Simulation summary

BaMoF7 (space group P21/m)
functional: r2SCAN+U
V/N: 14 A^3/atom

rhombohedral CaNiPd₃O₈ (space group R3̄m)
functional: r2SCAN+U
V/N: 13 A^3/atom